DFT results

Compound & Symmetry & Case & Method & Remark & Result & observed \\
\hline
AlIn4GaSe6 & - & sheet & GGA-PBEsol & doubtful: it includes the strain energy of another functional's geometry & formation energy from the elements -0.51 eV/atom & - \\
In4PAs3 & P-4m2, #115 & - & GGA-PBEsol & - & a 4.273 Å; c 12.06 Å & - \\
KO3Br & R3m & (11-20) surface, 12.1 Å film & vdW-DF-cx & - & EA 2.44 eV & - \\
CdSb & Pbca & (010) surface, 8.4 Å film & r²SCAN & - & ionization energy 4.66 eV & - \\
Ir3Hf & - & (111) slab, ca. 9 Å thick, outermost hafnium exchanged for tantalum & r²SCAN & - & theoretical band gap 0.00 eV & - \\
Ge5S2Te3 & Cm, #8 & (010)-oriented surface, 4.0-Å-thick slab & GGA-PBEsol & - & ionization energy 5.00 eV & - \\
YScInN3 & - & (010) film, about 7 Å thick (on the ordered crystal's own axes) & DFT-LDA & - & theoretical band gap 1.11 eV & - \\
wurtzite AlAs & P63mc & (10-10) surface, 3.5 Å film & rev-vdW-DF2 & - & ionization energy 5.78 eV & AlAs (F-43m): ionisation energy 6 eV \\
VHfZrNbO8 & I-4 & - & MACE-MPA-0 (machine-learned potential) & - & mean atomic volume 11.2 Å³/atom & - \\
9R-ZnS & - & (11-20)-oriented surface, 7.5-Å-thick slab & HSE & - & theoretical Eg^dir 4.022 eV & bulk ZnS (β, zincblende, F-43m): band gap 3.84 eV \\
NbTaP4 & Cm, #8 & (010)-oriented surface, 4.9-Å-thick slab & GGA-PBEsol & - & mean nearest-neighbor separation 2.380 Å; slab thickness between the outermost nuclei 3.286 Å; minimum interatomic distance 2.163 Å & - \\
PbBr2 & Cmce, #64 & freestanding sheet, 1L & r2SCAN+rVV10 & - & mean nearest-neighbor separation 3.045 Å; out-of-plane distance between the outermost atoms 3.379 Å; a 4.388 Å & - \\
TiN & - & - & revPBE & - & D(E) averaged from about 0.2 eV below to about 0.2 eV above EF 0.427 states/eV per atom; Fermi velocity averaged over the Fermi surface 6.984 10⁵ m/s & - \\
body-centered cubic Sr & - & (110)-oriented surface, 13.2-Å-thick slab & DFT-LDA & doubtful & D(E) averaged from about 0.2 eV below to about 0.2 eV above EF 1.044 states/eV per atom & - \\
LuF3 & P-3m1 & (11-20) surface, 3.9 Å film & PW91 & - & EA 2.01 eV & - \\
Ga2In5N7 & R3m, #160 & - & GFN1-xTB (tight binding) & - & bulk modulus B 82 GPa & - \\
Sc2InN3 & P-3m1 & neutral N vacancy (next to 3 In and 3 Sc), 24-atom cell, from the pure elements & GGA-PBEsol & - & E_form 2.31 eV & - \\
PdNiGeSi & Pmm2 & Cu substituting for Ni, 25% Cu & GGA-PBEsol & - & a 3.319 Å; c 4.967 Å; average of the 10 shortest interatomic distances from the doping site 2.643 Å; change in cell volume per atom 1.264 % & - \\
tetragonal ZrO2 & - & (101)-oriented surface, 14.7-Å-thick slab & HSE & - & EA 2.48 eV & ZrO2 (phase not stated): electron affinity 2.07 eV \\
BiLi5 & R32, #155 & - & vdW-DF-cx & - & D(E) averaged from about 0.2 eV below to about 0.2 eV above EF 0.391 states/eV per atom & - \\
TaNb2CN2 & P3m1 & Bi substituting for Nb (next to 6 N), 1 in 8 & DFT-LDA & doubtful: it includes the strain energy of another functional's geometry & ΔE_sub 7.29 eV & - \\
VCsBr3 & P6_3/mmc, #194 & - & DFT-LDA & not the ground state; doubtful: it includes the strain energy of another functional's geometry & formation energy from the elements -1.56 eV/atom & - \\
CoPtCu5 & Cm & - & EAM (force field) & - & bulk modulus B 146 GPa & - \\
KSbSe2 & P2/c, #13 & - & PET-OMat-S+D3(BJ) (machine-learned potential) & without LO-TO splitting & highest-frequency Γ mode without LO–TO splitting 209 cm^-1 & - \\
InS & P63/mmc & sheet, 1 layer & GGA-PBE & - & ionization energy 6.19 eV & - \\
Zn2SSe & P3m1, #156 & neutral Zn vacancy defect (site 6 of 6), 36-atom host supercell & PBE+D3 & doubtful: the moment doesn't fit the electron count, so bands are partly filled on this k-mesh & total spin moment per cell 0.597 μB; largest on-site spin moment 0.074 μB & - \\
InSc5N6 & Cmmm, #65 & (010)-oriented surface, 6.8-Å-thick slab & GGA-PBE & - & surface formation energy 1.16 J/m² & - \\
Hf4SnZrO12 & I222, #23 & - & GGA-PBE & - & electron band mass 0.86 m0 & - \\
α-PtO2 & P-3m1 & - & DFT-LDA & - & mean atomic volume 11.0 Å³/atom & - \\
RbCeOSe & Pmm2 & under +1.2% of biaxial strain in the (001) plane (on the ordered crystal's own axes) & HSE03 & - & largest on-site spin moment 0.881 μB & - \\
Co & Fm-3m & (110) surface, 6.2 Å film & DFT-LDA & - & net magnetic moment μ 1.70 Bohr magnetons per atom & - \\
TiO2 & P6_222, #180 & (10-11)-oriented surface, 3.9-Å-thick slab & GGA-PBEsol & - & mean nearest-neighbor separation 1.863 Å; slab thickness between the outermost nuclei 1.999 Å; minimum interatomic distance 1.859 Å & - \\